Calculated properties

HSE06 ΔSCF on r2SCAN geometries gives H at an interstitial site adjacent to a P-for-Si substitution in N$_{2}$OSi$_{2}$ (Cmc2$_{1}$) (charge 0, atom: O with 1 P at 1.61 Å and 1 Si at 1.65 Å, 1.6 Å from the defect) (remark: such values missed their lab check) an E$_{B}$(O 1s) − E$_{B}$(O 1s, perfect crystal) of 0.17 eV. HSE06 on r2SCAN geometries gives Sn on Ge's site at the Lomer edge dislocation in Ge (Fd-3m) (Burgers vector 1/2⟨110⟩, line along ⟨110⟩, glide plane (001), core structure: 5/7 ring, one defect per 16.1 Å of line) (remark: not checked against measurements; an electronic state is unsure; the crystal between the cell's cores is strongly sheared) a ground-state charge of the core-segregated defect, Fermi level 12% of the gap above the valence band edge of 0.00 e and a ground-state charge of the defect in bulk material away from the dislocation, Fermi level 12% of the gap above the valence band edge of 0.00 e. DFT-LDA predicts that a 4-layer stack of WS2 in AbA BaB AcA CaC stacking (sites lettered from the bottom, anions in capitals) (remark: not checked against measurements) has an interlayer distance between the facing atomic planes of layers 1 and 2 from the bottom of 2.945 Å, an interlayer distance between the facing atomic planes of layers 2 and 3 from the bottom of 2.944 Å and an interlayer distance between the facing atomic planes of layers 3 and 4 from the bottom of 2.944 Å. r2SCAN with a full core hole gives an O atom (of a hydroxyl; neighbours Zn at 2.05 Å (which has 4 O), Zn at 2.06 Å (4 O), Zn at 2.08 Å (5 O); H at 0.985 Å; 0.98 Å from the defect) at interstitial H (charge +1; as a hydroxyl; nearest metals Zn at 2.5 Å, Zn at 2.5 Å, Zn at 2.6 Å, Zn at 2.6 Å and Zn at 2.6 Å) in amorphous In-Zn oxide (In:Zn = 1:3) (1 eV broadening, energy scale calibrated to ZnO's measured peak) (remark: not checked against measurements; a learned potential made the glass; includes a lasting rearrangement of the glass) an O K-edge XANES peak height (absolute cross section, peak 1 of 2) of 1.49 Mb and a maximum cross-section σ$_{max}$ of O K-edge absorption peak 2 of 2 of 0.51 Mb. transition-state theory on RPBE//r2SCAN+rVV10 predicts that the reaction O-H* + SiH3(NSi2H6) → O-SiH3* + disilazane (first ligand exchange) on a-SiO$_{2}$ with 4.1 OH/nm² (A = 1.45 nm² per surface cell) (remark: r2SCAN+rVV10 missed its lab check on barriers; one patch of a glass that a learned potential made) has a log10 of the reaction rate per free site in s⁻¹ from the gas at 1 Torr and 100 °C of -12.2, a log10 of the reaction rate per free site in s⁻¹ from the gas at 1 Torr and 200 °C of -9.8, a log10 of the reaction rate per free site in s⁻¹ from the gas at 1 Torr and 300 °C of -8.2 and a log10 of the reaction rate per free site in s⁻¹ from the gas at 1 Torr and 400 °C of -7.1. r2SCAN+rVV10 gives a cluster of 6 Rh atoms on a single layer of 1T-SnS$_{2}$ (before reaction with the surface) (remark: this method missed its lab check; a larger cell may hold a lower, longer shape; rests on an intact structure that is metastable against reacting with the surface; the flat form isn't level) an energy of the heaped or upright form less the flat-lying form of -0.77 eV. HISS predicts that an O vacancy complexed with added fluorine near the interface of a HfO$_{2}$ film with its Si(001) substrate (0.3 Å into the amorphous HfO2 from interface 1, the upper (001) face of Si against HfO2) (remark: one site in one model; one charge is only metastable; the same calculation in HSE06 missed its lab check) has a (+1/0) charge transition level above the Si VBM of 1.83 eV and a (+1/-1) charge transition level above the Si VBM of 1.43 eV. rev-vdW-DF2 gives Al(C2H5)2Cp adsorbed on Al-terminated Al3Ti(110) (remark: this method missed its lab check on binding energies) a free energy of adsorption with harmonic vibrational contributions at 200 °C and 10 Pa of 0.33 eV, a free energy of adsorption with harmonic vibrational contributions at 300 °C and 10 Pa of 0.62 eV and a free energy of adsorption with harmonic vibrational contributions at 400 °C and 10 Pa of 0.91 eV. r2SCAN-D4//ωB97X-D3(BJ) gives neutral loss of CF$_{3}$ on electron ionization of gaseous C$_{2}$F$_{5}$CN (products: CF$_{2}$CN⁺ + CF$_{3}$ + 2 e⁻) (parent molecule: pentafluoropropionitrile) a minimum energy thermochemically required for the reaction at 0 K of 12.85 eV. r2SCAN+rVV10 predicts that the reaction PH3(g) → PH2* + H* (dissociative adsorption; PH2 goes to the Ga atom and H to the As atom) at two top atoms that surface each other across a trough (bare Ga and bare As) on clean GaAs (110) (A = 1.35 nm² per surface cell) (remark: this method missed its lab check on barriers) has a surface reaction barrier from the adsorbed reactant, E$_{act}$ of 0.67 eV, a transition-state energy relative to the separated reactants of -0.15 eV and a ΔE‡_rev of 0.13 eV. r2SCAN meta-GGA predicts that interstitial N in HfZrO4 (Pc) (polar orthorhombic phase, Hf and Zr in alternate (001) planes, charge 0, at a 3-fold site of O, C1 symmetry) has a N–O bond length at the defect of 1.350 Å and a total spin magnetic moment of 1 μ_B. HSE06 (partly with r2SCAN force constants) + T-matrix and Boltzmann transport predicts that H at an interstitial site in zinc-blende AsIn ([defect] = 1×10²⁰ cm⁻³, q = +1, ignoring scattering from mobile carriers) (remark: the same calculation in r2SCAN missed its lab check on dopants that give free carriers; the defect's scattering is probably a little low; rough, as an atom is too loosely held to be harmonic) has a κ$_{L}$ at 200 K of 18.7 W/(m K), a κ$_{L}$ at 400 K of 10.7 W/(m K) and a κ$_{L}$ at 600 K of 7.50 W/(m K).